Relaxed structures from a DFT study of F on Se's site in free-standing monolayer GeSe (puckered)

They can include metastable forms and reference structures, such as a clean host or a free molecule. Learned potentials proposed many of the starting structures, and made any amorphous part.

A slab (FGe50Se49, charge +1), relaxed in HSE06:
100
Lattice="18.9911 0 0 0 23.0254 0 0 0 19" pbc="T T F"
Se 17.143 21.301 7.671
Ge 15.14 22.994 7.745
Ge 11.322 0.006 7.94
Se 17.142 2.873 7.86
Ge 15.205 4.603 7.936
Ge 15.188 13.717 7.922
Ge 0.069 18.282 7.917
Ge 15.262 18.443 7.949
Se 13.306 2.845 7.995
Ge 11.357 4.564 8.001
Ge 7.596 9.102 8.029
Ge 11.397 9.072 7.983
Ge 15.199 9.113 7.965
Ge 0.03 9.151 8.03
Ge 0.013 13.72 7.974
Ge 3.831 13.748 8.03
Ge 7.614 13.779 8.008
Ge 11.406 13.781 7.961
Ge 7.583 18.475 8.05
Ge 11.414 18.483 8
Se 13.257 21.284 7.953
Ge 7.521 0.021 8.148
Ge 0.145 4.507 8.114
Ge 7.515 4.526 8.125
Se 9.49 7.347 8.141
Se 13.313 7.349 8.118
Se 17.117 7.412 8.133
Ge 3.816 9.15 8.07
Se 1.927 12.015 8.138
Se 13.271 12.018 8.077
Se 17.095 11.998 8.083
Se 9.516 12.059 8.135
Se 1.942 16.569 8.114
Se 17.102 16.653 8.077
Se 9.506 16.757 8.134
Se 13.354 16.771 8.124
Ge 3.767 18.402 8.05
Se 9.441 21.296 8.143
Se 9.454 2.823 8.154
Se 1.923 7.428 8.211
Se 5.694 7.39 8.2
Se 5.737 12.029 8.169
Se 5.676 16.724 8.171
Ge 3.665 4.391 8.263
Se 5.561 21.384 8.319
Se 5.633 2.742 8.369
Ge 3.71 0.217 8.5
Se 1.809 2.659 8.71
Se 1.593 21.613 8.658
Ge 18.488 22.75 9.268
Ge 17.277 20.62 10.09
Se 15.278 0.499 10.217
Ge 17.309 2.012 10.166
Se 11.465 0.545 10.404
Ge 13.366 2.287 10.435
Se 15.252 5.027 10.417
Se 11.408 9.687 10.429
Se 15.178 9.722 10.415
Se 15.184 14.309 10.38
Se 18.976 14.301 10.437
Se 11.43 14.412 10.417
Se 18.953 18.85 10.41
Se 15.331 19.207 10.421
Ge 13.284 20.9 10.435
Se 11.433 5.057 10.472
Se 18.942 5.167 10.535
Se 3.821 9.745 10.523
Se 7.638 9.712 10.481
Se 18.983 9.741 10.482
Ge 13.287 11.44 10.538
Se 3.819 14.331 10.494
Se 7.628 14.406 10.459
Ge 17.079 16.017 10.548
Se 3.747 18.965 10.529
Se 7.607 18.995 10.513
Se 11.481 19.068 10.454
Se 7.674 0.521 10.62
Ge 9.556 2.274 10.615
Se 7.609 5.123 10.567
Se 3.801 5.188 10.648
Ge 9.538 6.822 10.608
Ge 13.347 6.767 10.577
Ge 17.058 6.87 10.596
Ge 9.535 11.435 10.589
Ge 1.902 11.466 10.606
Ge 5.742 11.455 10.628
Ge 17.07 11.458 10.553
Ge 1.898 16.017 10.576
Ge 5.708 16.096 10.624
Ge 9.525 16.146 10.58
Ge 13.341 16.086 10.564
Ge 9.504 20.746 10.603
Ge 1.871 6.897 10.68
Ge 5.719 6.893 10.673
Ge 5.68 20.702 10.73
Ge 5.825 2.283 10.855
Se 3.95 0.545 10.959
Ge 1.835 20.565 10.964
F 0.842 0.829 11.329
Ge 2.014 2.231 11.293

A slab (FGe50Se49, net moment 1 μB), relaxed in HSE06:
100
Lattice="18.9911 0 0 0 23.0254 0 0 0 19" pbc="T T F"
Se 1.847 2.844 7.738
Ge 7.595 4.545 7.823
Ge 3.766 4.571 7.769
Ge 3.789 9.148 7.764
Ge 7.583 9.132 7.772
Ge 11.391 9.141 7.806
Ge 18.976 9.167 7.825
Ge 3.808 13.792 7.77
Ge 7.623 13.808 7.775
Ge 11.427 13.771 7.8
Ge 15.195 13.758 7.836
Ge 18.986 13.776 7.822
Ge 7.644 18.386 7.831
Ge 3.82 22.864 7.769
Se 5.667 2.827 7.886
Ge 11.42 4.54 7.933
Ge 18.853 4.485 7.938
Se 1.883 7.433 7.934
Se 5.677 7.405 7.913
Se 9.484 7.406 7.921
Ge 15.191 9.162 7.853
Se 13.304 12.018 7.933
Se 17.092 12.032 7.933
Se 1.903 12.057 7.892
Se 5.72 12.077 7.862
Se 9.518 12.058 7.883
Se 5.734 16.646 7.866
Se 1.891 16.659 7.942
Se 9.569 16.684 7.932
Ge 3.817 18.385 7.887
Ge 11.455 18.446 7.897
Ge 18.981 18.375 7.915
Se 1.901 21.176 7.944
Ge 7.604 22.944 7.87
Se 9.498 2.821 8.016
Se 13.294 7.421 7.962
Se 17.086 7.438 7.991
Se 17.092 16.641 8.019
Se 13.367 16.728 8.001
Ge 15.261 18.445 7.954
Se 5.731 21.173 7.981
Se 9.534 21.255 8.04
Ge 11.434 23.012 8.005
Ge 15.285 4.421 8.073
Se 13.301 2.785 8.2
Se 13.404 21.363 8.174
Ge 15.256 0.2 8.301
Se 17.344 21.647 8.441
Se 17.128 2.698 8.55
Ge 0.431 22.627 9.402
Ge 1.604 1.938 10.037
Se 3.722 0.525 10.189
Se 3.749 5.084 10.234
Se 3.818 9.769 10.208
Se 7.588 9.753 10.214
Se 3.83 14.34 10.229
Se 7.627 14.354 10.233
Se 7.506 0.544 10.308
Ge 5.609 2.294 10.337
Se 7.551 5.122 10.274
Se 0.045 5.192 10.347
Se 11.368 9.736 10.257
Se 15.191 9.743 10.305
Se 0.023 9.763 10.274
Ge 1.926 11.496 10.349
Ge 5.707 11.499 10.317
Ge 9.481 11.481 10.338
Se 0.018 14.307 10.288
Se 11.427 14.345 10.258
Se 15.193 14.303 10.302
Ge 5.72 16.092 10.321
Se 7.624 18.883 10.309
Se 11.356 5.198 10.359
Se 15.163 5.259 10.443
Ge 5.639 6.825 10.372
Ge 1.929 6.896 10.398
Ge 9.433 6.89 10.389
Ge 13.25 6.961 10.436
Ge 13.277 11.461 10.392
Ge 17.102 11.476 10.393
Ge 1.923 16.046 10.393
Ge 9.529 16.078 10.378
Ge 13.322 16.061 10.439
Se 0.042 18.849 10.401
Se 3.866 18.809 10.36
Se 11.423 18.94 10.365
Se 15.259 18.979 10.422
Ge 1.897 20.568 10.437
Ge 5.721 20.592 10.441
Se 11.281 0.526 10.464
Ge 9.395 2.271 10.478
Ge 17.123 6.93 10.462
Ge 17.101 16.017 10.457
Ge 9.503 20.642 10.482
Ge 13.323 20.683 10.586
Ge 13.11 2.301 10.678
Se 14.988 0.584 10.759
Ge 17.211 20.629 10.765
Ge 16.848 2.336 11.126
F 18.051 0.979 11.262

A slab (FGe50Se49, net moment 1 μB), relaxed in HSE06:
100
Lattice="18.9911 0 0 0 23.0254 0 0 0 19" pbc="T T F"
Ge 0.137 22.778 7.965
Ge 18.955 4.743 8.242
Se 1.96 21.062 8.236
Ge 15.299 0.043 8.322
Ge 15.108 4.715 8.331
Ge 0.003 18.316 8.316
Ge 3.839 18.355 8.336
Ge 3.8 22.932 8.256
Ge 7.614 23.013 8.336
Ge 11.446 0.033 8.358
Se 1.754 2.914 8.401
Se 17.06 3.037 8.358
Ge 7.539 4.54 8.389
Ge 3.75 4.565 8.38
Ge 11.361 4.577 8.381
Ge 3.823 9.225 8.426
Ge 7.574 9.164 8.443
Ge 11.328 9.205 8.446
Ge 15.138 9.254 8.42
Ge 18.984 9.261 8.409
Ge 0.002 13.796 8.408
Ge 3.828 13.807 8.422
Ge 11.376 13.802 8.447
Ge 15.164 13.786 8.426
Ge 7.631 18.432 8.399
Ge 11.433 18.439 8.4
Ge 15.215 18.372 8.351
Se 5.731 21.244 8.393
Se 17.161 21.26 8.427
Se 5.621 2.813 8.466
Se 9.468 2.83 8.481
Se 13.301 2.887 8.452
Se 1.904 7.529 8.497
Se 13.249 7.501 8.517
Se 17.06 7.541 8.492
Se 1.917 12.077 8.532
Se 17.079 12.068 8.531
Ge 7.615 13.82 8.454
Se 1.929 16.617 8.458
Se 17.073 16.597 8.469
Se 5.753 16.66 8.527
Se 13.309 16.678 8.544
Se 9.546 21.31 8.455
Se 13.384 21.355 8.468
Se 5.671 7.44 8.557
Se 9.46 7.433 8.554
Se 5.727 12.083 8.565
Se 9.489 12.071 8.584
Se 13.258 12.055 8.559
Se 9.541 16.712 8.551
F 0.416 0.31 9.837
Se 3.637 0.446 10.687
Ge 1.243 1.997 10.659
Se 18.965 5.221 10.73
Se 7.554 0.52 10.796
Se 11.449 0.577 10.812
Se 15.385 0.671 10.75
Ge 17.225 2.547 10.78
Se 3.73 5.106 10.832
Se 11.38 5.119 10.842
Se 15.183 5.18 10.811
Se 0.017 18.888 10.757
Se 3.801 18.997 10.777
Se 15.257 19.023 10.796
Se 7.616 19.057 10.831
Se 11.46 19.076 10.836
Ge 1.892 20.672 10.751
Ge 5.528 2.159 10.904
Ge 9.475 2.255 10.933
Ge 13.395 2.305 10.905
Se 7.548 5.075 10.85
Ge 1.896 6.91 10.935
Ge 17.059 6.941 10.935
Se 7.581 9.743 10.898
Se 11.365 9.742 10.908
Se 3.801 9.781 10.885
Se 15.172 9.774 10.885
Se 18.988 9.784 10.871
Se 0.009 14.377 10.858
Se 3.821 14.388 10.871
Se 7.625 14.415 10.905
Se 11.4 14.399 10.899
Se 15.186 14.358 10.878
Ge 1.914 16.115 10.931
Ge 17.09 16.098 10.939
Ge 17.183 20.683 10.897
Ge 5.682 20.787 10.867
Ge 9.526 20.79 10.918
Ge 13.374 20.794 10.922
Ge 5.655 6.809 11
Ge 9.45 6.812 10.997
Ge 13.256 6.891 10.962
Ge 1.903 11.516 10.988
Ge 5.707 11.498 11.017
Ge 9.474 11.474 11.035
Ge 13.259 11.488 11.014
Ge 17.078 11.509 10.987
Ge 5.717 16.132 10.987
Ge 13.309 16.111 11.002
Ge 9.519 16.152 11.009

A slab (FGe50Se49, charge -1), relaxed in HSE06:
100
Lattice="18.9911 0 0 0 23.0254 0 0 0 19" pbc="T T F"
Ge 7.586 9.175 7.744
Ge 11.421 9.224 7.722
Ge 3.779 13.718 7.695
Ge 7.545 13.735 7.701
Ge 0.011 13.807 7.712
Ge 15.217 13.899 7.728
Ge 11.355 18.249 7.717
Ge 7.589 18.315 7.732
Ge 7.636 4.624 7.801
Ge 11.489 4.563 7.826
Ge 3.754 9.119 7.754
Ge 18.979 9.143 7.768
Ge 15.225 9.196 7.752
Se 1.868 12.027 7.824
Se 5.65 11.973 7.801
Se 9.477 12.072 7.779
Se 17.098 12.114 7.841
Se 13.328 12.168 7.822
Ge 11.399 13.896 7.759
Se 9.407 16.527 7.813
Se 13.259 16.602 7.753
Se 17.147 16.822 7.822
Ge 3.811 18.43 7.787
Ge 0.059 18.487 7.756
Se 17.01 21.054 7.806
Se 5.78 21.236 7.843
Ge 11.418 22.886 7.82
Ge 3.905 22.996 7.782
Ge 7.67 22.974 7.759
Se 5.735 2.897 7.927
Se 9.544 2.887 7.927
Ge 15.334 4.367 7.941
Ge 3.726 4.52 7.855
Se 1.858 7.393 7.935
Se 5.683 7.421 7.881
Se 17.085 7.439 7.933
Se 9.53 7.483 7.868
Se 13.314 7.488 7.872
Se 1.945 16.711 7.867
Se 5.644 16.656 7.852
Ge 15.27 18.658 7.891
Se 9.497 21.203 7.903
Se 1.891 21.42 7.88
Ge 15.175 22.775 7.854
Se 13.332 2.78 8.038
Ge 18.919 4.371 7.996
Se 13.215 21.104 7.983
Se 1.889 2.728 8.056
Se 17.14 2.618 8.46
Ge 0.62 22.671 9.764
Se 3.998 0.47 10.242
Se 7.65 0.551 10.213
Se 7.63 5.21 10.247
Se 3.766 9.737 10.195
Se 7.599 9.767 10.182
Se 15.192 9.835 10.187
Se 18.969 9.783 10.206
Se 11.416 9.856 10.16
Ge 9.488 11.56 10.23
Se 3.779 14.288 10.156
Se 7.519 14.263 10.168
Se 11.371 14.344 10.212
Se 0.011 14.404 10.156
Se 15.237 14.485 10.172
Ge 13.319 16.242 10.205
Se 11.296 18.745 10.199
Se 7.579 18.875 10.193
Se 0.092 18.985 10.241
Ge 1.962 20.554 10.218
Ge 17.48 21.062 10.213
Se 11.337 0.463 10.269
Se 3.796 5.151 10.284
Se 11.424 5.215 10.254
Se 15.168 5.242 10.306
Ge 5.686 6.9 10.343
Ge 9.526 6.942 10.33
Ge 13.298 6.971 10.335
Ge 1.886 11.485 10.288
Ge 5.675 11.463 10.265
Ge 17.096 11.545 10.293
Ge 13.306 11.592 10.269
Ge 5.668 15.994 10.294
Ge 9.452 16.006 10.277
Ge 1.927 16.06 10.301
Ge 17.115 16.205 10.259
Se 15.144 18.794 10.346
Se 3.876 19.026 10.285
Ge 9.513 20.544 10.345
Ge 5.83 20.737 10.296
Se 15.06 0.296 10.358
Ge 1.869 1.83 10.417
Ge 5.781 2.289 10.366
Ge 9.535 2.265 10.367
Se 18.988 5.18 10.373
Ge 1.899 6.888 10.406
Ge 17.095 6.921 10.403
Ge 13.257 20.437 10.439
Ge 13.261 2.099 10.466
Ge 16.658 2.215 10.96
F 18.071 1.115 11.305

A slab (FGe50Se49, charge -1), relaxed in HSE06:
100
Lattice="18.9911 0 0 0 23.0254 0 0 0 19" pbc="T T F"
Se 17.063 21.153 7.627
Ge 15.13 22.842 7.633
Ge 18.729 0.107 7.827
Se 17.114 2.877 7.796
Ge 15.239 4.598 7.837
Ge 15.196 13.802 7.84
Ge 0.035 18.417 7.845
Ge 11.365 18.366 7.843
Ge 15.187 18.411 7.826
Se 13.207 21.137 7.827
Ge 11.362 22.929 7.802
Se 13.331 2.857 7.908
Ge 11.409 4.564 7.883
Ge 7.58 9.15 7.925
Ge 0.02 9.181 7.932
Ge 11.395 9.174 7.891
Ge 15.212 9.175 7.873
Ge 0.01 13.809 7.891
Ge 3.8 13.802 7.934
Ge 7.571 13.802 7.911
Ge 11.38 13.814 7.871
Se 13.287 16.653 7.929
Se 17.108 16.694 7.931
Ge 7.567 18.407 7.917
Se 9.485 2.855 8.032
Ge 0.126 4.414 7.995
Ge 7.548 4.562 7.996
Se 9.497 7.436 8.04
Se 13.302 7.459 8.012
Se 17.114 7.456 8.036
Ge 3.785 9.175 7.968
Se 1.904 12.072 8.034
Se 5.688 12.056 8.049
Se 9.477 12.079 8
Se 13.285 12.08 7.958
Se 17.101 12.076 7.982
Se 9.45 16.638 7.965
Se 1.92 16.655 8.014
Se 5.647 16.708 8.039
Ge 3.761 18.454 7.972
Se 9.45 21.228 7.997
Ge 7.546 22.968 7.972
Se 5.676 7.429 8.084
Se 1.903 7.456 8.111
Se 5.628 21.284 8.138
Ge 3.703 0.075 8.194
Se 5.682 2.797 8.226
Ge 3.633 4.346 8.152
Se 1.738 21.508 8.371
Se 1.816 2.595 8.656
Ge 17.639 1.482 9.901
Se 15.284 0.362 10.063
Ge 17.11 20.828 10.102
Se 11.491 0.503 10.246
Ge 13.478 2.167 10.322
Se 11.439 5.118 10.339
Se 15.218 5.104 10.307
Se 11.403 9.788 10.331
Se 15.187 9.793 10.316
Se 11.397 14.384 10.318
Se 15.192 14.39 10.282
Se 18.969 14.392 10.336
Se 11.403 18.916 10.294
Se 15.214 19.011 10.262
Se 18.929 18.965 10.283
Ge 13.294 20.69 10.309
Se 7.716 0.493 10.428
Se 18.937 5.15 10.409
Se 7.623 5.173 10.434
Se 3.793 9.782 10.412
Se 7.608 9.762 10.369
Se 18.975 9.797 10.376
Ge 13.297 11.525 10.414
Ge 17.075 11.527 10.44
Se 3.786 14.381 10.384
Se 7.581 14.387 10.358
Ge 9.49 16.116 10.422
Ge 13.298 16.126 10.384
Ge 17.078 16.141 10.391
Se 7.612 18.916 10.374
Se 3.758 18.967 10.438
Ge 9.512 20.642 10.449
Ge 9.609 2.228 10.467
Se 3.794 5.196 10.515
Ge 13.346 6.833 10.463
Ge 5.705 6.903 10.544
Ge 9.552 6.866 10.493
Ge 17.07 6.868 10.493
Ge 1.888 11.516 10.49
Ge 5.707 11.495 10.5
Ge 9.499 11.506 10.451
Ge 1.881 16.121 10.462
Ge 5.68 16.12 10.487
Ge 1.836 6.874 10.569
Ge 5.693 20.657 10.563
Se 4.011 0.475 10.674
Ge 5.847 2.22 10.679
Ge 1.809 20.679 10.71
Ge 2.108 2.133 11.222
F 0.968 0.75 11.373

A slab (FGe50Se49, charge -2, net moment 1 μB), relaxed in HSE06:
100
Lattice="18.9911 0 0 0 23.0254 0 0 0 19" pbc="T T F"
Ge 3.736 4.528 7.748
Ge 3.76 9.144 7.681
Ge 7.581 9.169 7.684
Ge 11.419 9.196 7.711
Se 9.53 12.033 7.724
Se 5.674 12.055 7.727
Ge 3.776 13.789 7.692
Ge 7.623 13.765 7.652
Ge 11.447 13.808 7.722
Se 1.828 2.813 7.784
Ge 7.615 4.549 7.783
Se 5.671 7.429 7.817
Se 9.485 7.45 7.824
Ge 15.174 9.187 7.768
Ge 18.951 9.167 7.755
Se 13.333 12.043 7.82
Se 1.877 12.059 7.787
Se 17.083 12.067 7.848
Ge 15.201 13.843 7.795
Ge 18.961 13.818 7.768
Se 5.75 16.603 7.787
Se 9.544 16.605 7.819
Ge 7.666 18.346 7.778
Ge 11.44 18.387 7.837
Se 5.677 2.828 7.892
Ge 18.831 4.459 7.926
Ge 11.392 4.574 7.899
Se 1.856 7.425 7.861
Se 13.29 7.425 7.869
Se 17.068 7.432 7.914
Se 1.883 16.696 7.914
Se 13.344 16.668 7.875
Ge 3.85 18.363 7.896
Ge 3.816 22.849 7.864
Ge 7.622 22.936 7.897
Se 9.49 2.813 8.008
Ge 15.251 4.462 8.043
Se 17.116 16.672 7.997
Ge 18.967 18.447 7.953
Se 5.747 21.167 8.005
Se 9.546 21.238 8.027
Ge 11.494 22.967 8.019
Ge 15.231 18.491 8.058
Se 13.264 2.816 8.17
Se 1.946 21.128 8.162
Se 13.397 21.257 8.223
Ge 15.193 0.138 8.252
Se 17.36 21.728 8.322
Se 17.076 2.714 8.533
Ge 0.416 22.577 9.564
Ge 1.555 1.858 10.09
Se 3.799 9.752 10.119
Se 7.575 9.783 10.115
Se 7.624 14.241 10.109
Se 3.751 5.12 10.191
Se 7.549 5.171 10.216
Se 0.013 9.775 10.192
Se 11.38 9.788 10.151
Se 15.186 9.778 10.21
Ge 1.932 11.521 10.237
Ge 5.664 11.52 10.183
Ge 9.472 11.528 10.181
Se 0.03 14.292 10.232
Se 3.818 14.289 10.153
Se 11.421 14.316 10.168
Ge 5.747 16.024 10.231
Se 3.751 0.517 10.26
Se 7.512 0.535 10.329
Ge 5.623 2.308 10.345
Se 0.017 5.208 10.319
Se 11.328 5.273 10.305
Ge 1.911 6.917 10.326
Ge 5.627 6.882 10.276
Ge 9.398 6.967 10.291
Ge 13.226 7.023 10.346
Ge 13.284 11.515 10.274
Ge 17.108 11.505 10.294
Se 15.209 14.36 10.254
Ge 1.932 16.033 10.336
Ge 9.494 16.001 10.265
Ge 13.327 16.131 10.325
Se 7.648 18.803 10.258
Se 11.367 18.819 10.308
Se 15.137 5.327 10.399
Ge 17.124 6.972 10.387
Ge 17.136 16.065 10.418
Se 3.992 18.665 10.367
Se 0.088 18.854 10.439
Ge 5.754 20.522 10.442
Ge 9.507 20.56 10.445
Se 11.269 0.531 10.454
Ge 9.379 2.271 10.467
Se 15.185 18.792 10.491
Ge 13.083 2.309 10.639
Ge 2.058 20.441 10.597
Ge 13.343 20.466 10.631
Se 14.957 0.605 10.707
Ge 17.679 20.976 10.713
Ge 16.748 2.408 11.088
F 17.993 1.104 11.348

A slab (FGe50Se49, charge -2, net moment 1 μB), relaxed in HSE06:
100
Lattice="18.9911 0 0 0 23.0254 0 0 0 19" pbc="T T F"
Ge 3.77 13.741 7.632
Ge 7.55 13.698 7.61
Ge 0.011 13.84 7.646
Se 13.217 16.494 7.624
Ge 11.347 18.16 7.587
Ge 7.599 18.253 7.622
Ge 3.739 9.138 7.721
Ge 7.589 9.237 7.725
Ge 15.229 9.213 7.718
Ge 18.97 9.155 7.736
Ge 11.432 9.266 7.689
Se 5.618 11.964 7.722
Se 9.483 12.035 7.671
Se 13.366 12.198 7.733
Ge 11.432 13.93 7.695
Ge 15.242 13.935 7.654
Se 9.405 16.455 7.701
Se 5.673 16.587 7.699
Se 17.18 16.916 7.743
Ge 3.851 18.414 7.742
Ge 0.113 18.576 7.747
Ge 11.481 4.582 7.828
Ge 7.628 4.664 7.808
Se 9.535 7.538 7.843
Se 1.856 12.051 7.762
Se 17.109 12.132 7.775
Se 1.938 16.727 7.779
Ge 15.328 18.768 7.817
Se 16.927 20.963 7.774
Ge 15.142 22.772 7.845
Ge 11.376 22.922 7.802
Ge 3.906 23.016 7.794
Ge 7.612 22.975 7.76
Se 9.528 2.921 7.942
Se 5.729 2.955 7.94
Ge 3.738 4.604 7.85
Se 1.842 7.402 7.908
Se 5.682 7.466 7.853
Se 13.318 7.512 7.85
Se 17.082 7.453 7.913
Se 13.171 21.136 7.932
Se 5.756 21.233 7.867
Se 9.468 21.232 7.852
Se 1.911 2.824 8.014
Se 13.322 2.799 8.048
Ge 15.345 4.366 7.956
Ge 18.899 4.394 7.995
Se 1.931 21.447 7.96
Se 17.136 2.621 8.493
Ge 0.444 22.864 9.461
Se 11.438 9.92 10.114
Se 15.201 9.876 10.14
Ge 9.504 11.638 10.128
Se 7.514 14.218 10.067
Se 3.772 14.332 10.079
Se 0.007 14.451 10.075
Se 15.266 14.536 10.089
Ge 13.349 16.289 10.08
Se 11.275 18.702 10.068
Se 7.608 18.798 10.085
Se 3.962 0.527 10.242
Se 7.619 0.568 10.209
Se 7.631 5.285 10.245
Se 11.418 5.263 10.245
Se 3.743 9.768 10.154
Se 7.59 9.816 10.154
Se 18.964 9.819 10.165
Ge 1.876 11.526 10.225
Ge 5.662 11.5 10.192
Ge 17.099 11.588 10.226
Ge 13.322 11.655 10.184
Se 11.363 14.283 10.151
Ge 9.447 15.934 10.176
Ge 5.681 16.03 10.157
Ge 1.931 16.123 10.207
Ge 17.136 16.274 10.169
Se 3.919 18.838 10.199
Se 0.107 19.059 10.216
Ge 17.576 21.156 10.177
Se 11.3 0.467 10.257
Se 3.798 5.216 10.285
Se 15.163 5.276 10.306
Ge 5.684 6.974 10.319
Ge 9.531 7.008 10.304
Ge 13.298 7.011 10.312
Se 15.077 18.743 10.271
Ge 9.49 20.487 10.264
Ge 5.768 20.553 10.299
Se 15.027 0.273 10.352
Ge 1.788 1.835 10.358
Ge 5.754 2.318 10.375
Ge 9.5 2.269 10.375
Se 18.981 5.21 10.372
Ge 1.885 6.929 10.384
Ge 17.093 6.949 10.387
Ge 13.201 20.392 10.371
Ge 1.976 20.733 10.377
Ge 13.24 2.082 10.467
Ge 16.603 2.209 10.987
F 18.008 1.148 11.413

A slab (FGe50Se49, charge +1), relaxed in rev-vdW-DF2:
100
Lattice="19.7983 0 0 0 21.4263 0 0 0 19" pbc="T T F"
Ge 19.795 0.06 8.141
Se 1.983 2.618 8.126
Se 17.81 2.618 8.124
Ge 7.924 0.028 8.246
Ge 11.871 0.028 8.246
Ge 3.958 0.054 8.219
Ge 15.836 0.055 8.218
Se 5.967 2.609 8.17
Se 9.897 2.59 8.218
Se 13.826 2.609 8.169
Ge 3.996 4.365 8.238
Ge 7.941 4.36 8.248
Ge 11.853 4.36 8.248
Ge 15.797 4.364 8.238
Ge 19.796 4.387 8.195
Se 5.913 6.839 8.244
Se 13.882 6.839 8.245
Se 1.985 6.894 8.209
Se 9.897 6.903 8.227
Se 17.809 6.894 8.21
Se 1.991 19.72 8.229
Se 5.928 19.723 8.238
Se 9.897 19.686 8.227
Se 13.866 19.724 8.238
Se 17.803 19.72 8.228
Ge 3.951 8.645 8.295
Ge 7.908 8.633 8.341
Ge 11.887 8.634 8.341
Ge 15.844 8.645 8.296
Ge 19.796 8.658 8.289
Se 1.982 11.148 8.262
Se 9.897 11.084 8.326
Se 17.813 11.148 8.262
Se 5.958 11.156 8.284
Se 13.836 11.156 8.285
Ge 3.961 12.914 8.336
Ge 15.834 12.914 8.337
Ge 19.796 12.908 8.312
Se 1.984 15.417 8.254
Se 5.939 15.409 8.301
Se 9.897 15.445 8.307
Se 13.855 15.408 8.301
Se 17.81 15.417 8.255
Ge 3.958 17.176 8.294
Ge 7.917 17.184 8.323
Ge 11.878 17.184 8.322
Ge 15.836 17.175 8.293
Ge 19.796 17.174 8.278
Ge 7.923 12.893 8.355
Ge 11.871 12.893 8.356
F 19.794 0.353 9.99
Ge 2.164 2.413 10.627
Ge 17.629 2.411 10.626
Se 3.969 0.548 10.735
Se 15.823 0.547 10.733
Ge 5.993 2.231 10.693
Ge 9.897 2.18 10.735
Ge 13.799 2.231 10.692
Se 19.796 4.777 10.721
Ge 1.951 6.508 10.723
Ge 5.975 6.467 10.736
Ge 9.897 6.514 10.744
Ge 13.819 6.467 10.737
Ge 17.843 6.507 10.724
Se 7.927 0.431 10.766
Se 11.866 0.431 10.766
Se 3.868 4.606 10.799
Se 15.925 4.606 10.8
Se 7.921 4.744 10.784
Se 11.873 4.744 10.784
Se 3.954 9.013 10.817
Se 15.84 9.013 10.818
Se 19.796 8.985 10.818
Ge 9.897 10.702 10.834
Ge 1.977 10.766 10.78
Ge 5.917 10.763 10.803
Ge 13.876 10.763 10.804
Ge 17.817 10.766 10.78
Se 19.796 13.292 10.831
Ge 5.942 15.032 10.819
Ge 9.897 15.048 10.827
Ge 13.852 15.032 10.819
Ge 1.972 15.05 10.78
Ge 17.822 15.05 10.78
Se 3.921 17.612 10.812
Se 7.899 17.601 10.838
Se 11.895 17.6 10.838
Se 15.872 17.613 10.812
Se 19.796 17.572 10.791
Ge 9.897 19.348 10.756
Ge 1.97 19.353 10.755
Ge 5.938 19.357 10.761
Ge 13.856 19.357 10.761
Ge 17.824 19.354 10.754
Se 7.885 8.95 10.876
Se 11.908 8.95 10.876
Se 3.955 13.279 10.857
Se 7.926 13.281 10.873
Se 11.867 13.281 10.874
Se 15.838 13.279 10.857

A slab (FGe50Se49, net moment 1 μB), relaxed in r2SCAN+rVV10:
100
Lattice="18.8253 0 0 0 23.1651 0 0 0 19" pbc="T T F"
Se 16.938 2.971 7.813
Ge 15.007 23.018 7.809
Ge 15.046 4.678 7.934
Se 13.187 2.901 8.018
Ge 0.136 4.511 8.047
Ge 11.272 4.607 7.996
Ge 15.073 9.224 8.043
Se 16.943 21.323 7.981
Ge 11.276 23.091 7.978
Ge 7.49 4.585 8.11
Ge 0.027 9.227 8.094
Ge 3.762 9.218 8.136
Ge 7.51 9.2 8.1
Ge 11.291 9.225 8.072
Ge 0.014 13.859 8.113
Ge 3.775 13.858 8.145
Ge 7.512 13.865 8.125
Ge 11.282 13.87 8.09
Ge 15.064 13.857 8.069
Ge 0.036 18.477 8.086
Ge 7.509 18.527 8.125
Ge 11.282 18.484 8.066
Ge 15.07 18.479 8.05
Se 13.139 21.321 8.089
Ge 7.503 23.118 8.122
Se 9.398 2.87 8.172
Ge 3.652 4.407 8.219
Se 9.41 7.488 8.207
Se 13.182 7.503 8.185
Se 16.965 7.5 8.182
Se 9.398 12.143 8.244
Se 13.168 12.141 8.204
Se 16.953 12.135 8.223
Se 9.386 16.774 8.23
Se 13.183 16.763 8.203
Se 16.963 16.767 8.21
Ge 3.723 18.535 8.155
Se 9.391 21.379 8.205
Ge 18.587 0.034 8.273
Ge 3.733 0.107 8.341
Se 5.641 2.815 8.34
Se 1.892 7.496 8.266
Se 5.628 7.468 8.25
Se 1.895 12.133 8.266
Se 5.649 12.123 8.285
Se 1.9 16.743 8.279
Se 5.605 16.823 8.287
Se 5.584 21.435 8.315
Se 1.724 21.668 8.519
Se 1.812 2.654 8.619
Ge 17.381 1.769 9.984
Se 15.163 0.541 10.226
Se 11.394 0.568 10.413
Se 15.098 5.101 10.416
Ge 13.297 2.302 10.454
Se 11.33 5.139 10.465
Se 18.769 5.135 10.487
Se 11.302 9.804 10.528
Se 15.058 9.806 10.501
Se 15.059 14.448 10.523
Se 11.296 14.463 10.543
Se 11.321 19.09 10.516
Se 15.083 19.13 10.493
Se 18.786 19.084 10.535
Ge 16.951 20.862 10.498
Se 7.635 0.536 10.577
Ge 9.506 2.276 10.624
Se 3.759 5.175 10.617
Se 7.555 5.185 10.558
Ge 13.226 6.84 10.628
Ge 16.93 6.872 10.626
Se 3.764 9.798 10.593
Se 7.541 9.781 10.558
Se 18.815 9.809 10.552
Se 3.769 14.448 10.602
Se 18.815 14.444 10.57
Se 7.521 14.481 10.575
Se 3.712 19.147 10.613
Se 7.542 19.092 10.576
Ge 13.183 20.843 10.572
Ge 1.832 6.859 10.713
Ge 5.648 6.9 10.706
Ge 9.458 6.887 10.656
Ge 1.876 11.528 10.718
Ge 5.659 11.513 10.734
Ge 9.415 11.521 10.693
Ge 13.184 11.535 10.655
Ge 16.932 11.535 10.675
Ge 1.876 16.166 10.731
Ge 5.633 16.197 10.738
Ge 9.414 16.201 10.686
Ge 13.184 16.182 10.66
Ge 16.936 16.176 10.673
Ge 9.433 20.816 10.668
Se 3.951 0.531 10.808
Ge 5.788 2.279 10.81
Ge 5.649 20.831 10.755
Ge 1.8 20.826 10.91
F 0.885 0.682 11.184
Ge 1.982 2.127 11.191
